Task: estimate the r²SCAN+rVV10 result for RbTl2BSe3 [P21/m].
Answer: mean Bader charge (Rb) 0.81 e, mean Bader charge (Tl) 0.50 e, mean Bader charge (B) 0.94 e and mean Bader charge (Se) -0.92 e

Q: What does r²SCAN+rVV10 give for K$_{6}$HBr$_{5}$ [C2/m, monoclinic]?
A: The field gradient Vzz (H) is 0.00 ×10²¹ V/m².

Q: What does r2SCAN give for Mg$_{2}$Rh$_{9}$Zn [P4/mmm, tetragonal]?
A: The interband ε2 (3 eV) is 11 and the interband ε2 (5 eV) is 6.7.

Task: estimate the r²SCAN+rVV10 result for La$_{4}$Sb$_{2}$AsTe [P2/m, monoclinic].
Answer: interband ε2 (3 eV) 9.5 and interband ε2 (5 eV) 8.5

Q: What does r2SCAN give for Pd$_{9}$Al$_{2}$Bi [P4/mmm, tetragonal]?
A: The absorption of a small sphere in water (400 to 700 nm) is 12 μm²/μm³ and the absorption of a small sphere in water (700 to 1350 nm) is 3.3 μm²/μm³.

Q: What does r²SCAN+rVV10 give for TlAsO$_{3}$ [P$\bar{3}$1c, trigonal]?
A: The distance to the next valence band is 1.15 eV.

Q: What does r2SCAN give for sodium zinc antimonide [P4/nmm, tetragonal]?
A: The wavelength (dip in reflectance) is 420 nm and the reflectance (dip in reflectance) is 45 %.

Task: estimate the HSE06 result for YCrCl6 [C2].
Answer: sizes of the largest moments within atomic spheres (Cr) 2.77 μB

Q: What does r2SCAN give for Hf$_{2}$TiInC [P4/mmm, tetragonal]?
A: The field gradient Vzz (Hf) is -53.4 ×10²¹ V/m², the field gradient's asymmetry (Hf) is 0.06, the quadrupole coupling size (Hf) is 4355 MHz, the highest NQR line (Hf) is 933 MHz, the field gradient Vzz (Ti) is -12.2 ×10²¹ V/m² and the field gradient's asymmetry (Ti) is 0.00.

Q: What does r²SCAN+rVV10 give for K$_{2}$ZnS$_{2}$ [Ibam, orthorhombic]?
A: The field gradient Vzz (K) is -1.36 ×10²¹ V/m², the field gradient's asymmetry (K) is 0.61, the quadrupole coupling size (K) is 1.98 MHz, the highest NQR line (K) is 1.05 MHz, the field gradient Vzz (Zn) is -1.18 ×10²¹ V/m² and the field gradient's asymmetry (Zn) is 0.34.

Task: estimate the r2SCAN result for Rb2Pb2O3 [I213].
Answer: electrons per atom (filled shells, Rb 4p) 5.9, band centre from the valence band top (filled shells, Rb 4p) -10.64 eV, electrons per atom (filled shells, Pb 6s) 1.6, band centre from the valence band top (filled shells, Pb 6s) -6.68 eV, electrons per atom (filled shells, Pb 6p) 1.3 and band centre from the valence band top (filled shells, Pb 6p) -2.67 eV

Task: estimate the r²SCAN+rVV10 result for CsTlPbBi$_{2}$ [I$\bar{4}$m2, tetragonal].
Answer: field gradient Vzz (Pb) -3.37 ×10²¹ V/m², field gradient's asymmetry (Pb) 0.00, field gradient Vzz (Bi) 41.3 ×10²¹ V/m², field gradient's asymmetry (Bi) 0.47, quadrupole coupling size (Bi) 421 MHz and highest NQR line (Bi) 69.0 MHz